Calculated properties

| Formula | Symmetry | Case | Theory | Electron effective mass [electron masses] |
|---|---|---|---|---|
| CdPbSe2 | R-3m, #166 | - | RPBE | 0.20 |
| MoTe4Br | P-1 | sheet, 1 layer | LDA | 0.45 |